RPBE on rescaled r2SCAN geometries predicts that a freestanding (110) thin film (t = 0.99 nm) of CuAl2 in I4/mcm, No. 140 (9 atomic layers, both faces Al-terminated and cut 1.35 Å above the next Al layer, with 4.9 Cl atoms/nm² adsorbed in an ordered layer on the top face) (remark: this method missed its lab check on elements' work functions) has an electron work function W, mean of the top and bottom sides of 4.38 eV.
PBEsol ΔSCF on r2SCAN+rVV10 geometries predicts that a C atom (bonded to 2 H, N and C; one of 4 alike) of intact adsorbed Hf(NEtMe)4 on (-111)-oriented monoclinic ZrO2 after surface hydroxylation (4.5 × 10¹⁴ OH/cm² in bridging sites) (coverage 0.75 per nm²) (remark: not checked against measurements; at best metastable, as a reacted form is lower; a bond of the surface opens) has a carbon 1s core-electron binding energy shift (ΔCEBE) from C bonded to 2 H, N and C in gaseous tetrakis(ethylmethylamino)hafnium of -1.15 eV.
r2SCAN+rVV10 gives Sb_6 supported on hydroxylated α-Al2O3 (0001) with 15.3 bridging OH/nm² (unreacted with the surface) (remark: this method missed its lab check; the flat form isn't level) a heaped or upright minus flat-lying energy difference of -1.76 eV.
TASK on r2SCAN geometries predicts that cubic BN (F-43m) with Se on 3.12% of the N sites (2.7×10²¹ cm⁻³) (periodic array of neutral dopants, at the undoped r2SCAN lattice, no spin-orbit coupling) (remark: not checked against measurements) has a Fermi velocity relative to that of the undoped band, corrected for supercell zone folding of 0.99, a spectral weight of the unfolded band at the Fermi surface of 83 %, a relative Se weight in the band's Fermi-surface states of 6.2 % and a projection of the pristine host band onto the atom the dopant replaces, at the Fermi surface of 1.2 %.
PBEsol ΔSCF on r2SCAN+rVV10 geometries gives an N atom (bonded to 3 H, and to In of the surface) of intact adsorbed NH3 on clean InP(110) surface (coverage 0.68 per nm²) (remark: its lab check passed, but had no case like this) a N 1s core-level binding energy (CLBE, from the surface's pre-adsorption vacuum level, aligned to one measured peak) of 405.03 eV.
HSE06 on r2SCAN geometries predicts that an O atom (bonded to 2 In and 2 Zn; 3.70 Å from the defect) at an O vacancy (charge +2; the missing O was bonded to 3 In and 1 Zn; nearest metals Zn at 2.1 Å, In at 2.2 Å, In at 2.4 Å, In at 2.6 Å and In at 3.5 Å) in a-InGaZnO (In:Ga:Zn = 2:1:3) (remark: such values missed their lab check; a learned potential made the glass; includes a lasting rearrangement of the glass) has an electric quadrupole coupling constant C_Q of the O-17 nucleus of -2.59 MHz.
r2SCAN+rVV10 predicts that a shorted ferroelectric capacitor of (001)-oriented ZrO2 (space group Pca2_1) with VO2-terminated SrVO3(001) electrodes (8 cation planes thick, cubic perovskite SrVO3 strained to fit the film, abrupt single-domain model, polarization counted from cubic fluorite) (remark: the same calculation in HSE06 missed its lab check; the electrode is strained by up to 6.3%; an electrode reconstructed; sensitive to spin) has a p-type Schottky barrier with polarisation pointing towards the interface of 1.81 eV.
HSE06 ΔSCF on r2SCAN+rVV10 geometries gives a surface Zn atom (bonded to 4 O, and to Cl of the adsorbate; 1.0 Å below the adsorbate-free surface's top heavy atom) beside intact adsorbed BCl3 on hydroxylated wurtzite ZnO(0001) surface with 5.6 OH per nm² in bridge sites (coverage 0.92 per nm²) (remark: its lab check passed, but had no case like this; the slab has an unscreened polarization field; the slab's own field lowers the top's lines by roughly 0.2 eV against the substrate's; its calibration, in a metal, may not carry over; at best metastable, as a reacted form is lower; a bond of the surface opens) a Zn 2p3/2 core-level binding energy (CLBE, from the surface's pre-adsorption vacuum level, aligned to one measured peak) of 1024.14 eV.
RPBE//r2SCAN+rVV10 predicts that the etch step *NiBr + *Br → NiBr2(g) (the Ni is an adatom, and takes Br from the terrace) on Ni(111) at a terrace loading of 4.8 Br/nm² (0.83 nm² cell) (remark: not checked against measurements; the open-shell product is less sure) has a desorption energy of the product molecule of 1.45 eV.
LDA predicts that Ni solute at the fcc Rh Σ7 (321)[-111] STGB (substituting for Rh, 3.7 solute atoms per nm²) (remark: the functionals differ on the solute's moment) has a magnetic moment at the Ni solute site of 0.00 Bohr magnetons.
r2SCAN+rVV10 predicts that the band of the O-H stretch of hydrogen-bonded OH bonded to Si (one mode per cell) at the reacting site after the step O-SiMe3* + ZrCl4 → O-ZrCl3* + SiMe3Cl (earlier: SiMe3(NMe2) binds at O-H and loses NMe2 as HNMe2) on (101) surface of α-cristobalite SiO2 with 4.9 Q³ silanols/nm² (1.6 nm² cell) (remark: such values missed their lab check in r2SCAN+rVV10; the product may have lower forms; rough for a hydrogen-bonded group) has a 0→1 transition wavenumber (Morse oscillator estimate) of 3405 cm⁻¹.
TASK gives interstitial H near the interface of Al2SiO5 on GaN(0001) (2.4 Å into the GaN from interface 2, the N face, (000-1), of GaN against Al2SiO5, bonded to 1 Ga + 1 N at charge +1, bonded to 2 Ga at charge -1) (remark: one site in one model; one charge is only metastable; the same calculation in HSE06 missed its lab check) a thermodynamic charge-state transition energy (+1/0) from the valence band top of GaN of 4.19 eV.
HSE06 on r2SCAN geometries gives a Zn atom (bonded to 4 O at 1.88 to 2.03 Å) in a-InGaZnO (In:Ga:Zn = 3:2:1) (defect-free, quenched sample 5) (remark: such values missed their lab check; a learned potential made the glass) a ⁶⁷Zn quadrupolar coupling constant C_Q of -23.7 MHz.
HSE06 predicts that the N_As-Se_As associate in ZB GaAs (charge 0, spin 1/2, about Cs symmetry, nucleus: Ga with 4 As at 2.45 to 2.47 Å, 4.31 Å from the atom with the most spin, mean of 2 alike) (remark: this charge is never the stable one; the cell is far too small for this state; rough, as it's sensitive to the k-mesh; the isotropic part lacks core polarization) has an A_iso(⁶⁹Ga) of 192 MHz and a b(⁶⁹Ga) (axial hf term, A∥ = a + 2b) of 3.32 MHz.
RPBE gives a regular Si–O bond in the interfacial region of HfSiO4 on Si(001) (0.1 Å into the Si from interface 1, the upper (001) face of Si against HfSiO4, total charge 0, reaction: among the atoms of Si-O + H2O, a step that breaks O-H and forms Si-O and O-H) (remark: one path at one site in one model; a more direct path may be much lower; not checked against measurements) an Ea (forward) of 1.67 eV and an ETS − EFS of 0.58 eV.
harmonic transition-state theory on RPBE//rev-vdW-DF2 predicts that the reaction MoO2Br2* → MoOBr2* + O* on Si-terminated tetragonal MoSi2(112) precovered with 8.1 Cl per nm² (1.24 nm² cell) (remark: the layer has a lower arrangement that the search missed; the surface itself rearranges; the layer rearranges into a higher form than its reference, and a lower one may exist; may include a further rebuilding of the surface; any barrier to entering the layer is left out; may be too fast, as any rise to the separated fragments isn't counted) has a log₁₀ of the reaction probability per gas-surface collision at 300 °C, without blocking by the layer of -26.4.